Simulation summary

| Compound | System | Theory | Remark | Rh-C separation at the saddle point for the dissociating bond [Å] | Magnitude of the TS imaginary frequency with the slab atoms held fixed [cm-1] | Bader charge on the adsorbate in the transition state (net) [e] | ZPE(TS) − ZPE(reactant state) [eV] |
|---|---|---|---|---|---|---|---|
| Rh(acac)(CO)2(ads) → Rh(acac)(CO)(ads) + CO(ads) on Rh(211) at a precoverage of 11.2 B nm⁻² | 1.78 nm² cell, acac: acetylacetonate | rev-vdW-DF2 | the surface itself rearranges | 2.77 | 115 | -0.43 | -0.03 |
| Rh(CH2CHCH2)(CO)2* → Rh(CO)2* + CH2CHCH2* on H-precovered (7.9 nm⁻²) Al/Rh-terminated RhAl(110) | 1.01 nm² cell | rev-vdW-DF2 | the surface itself rearranges; the layer rearranges into a higher form than its reference, and a lower one may exist | 3.56 | 90 | -1.39 | -0.09 |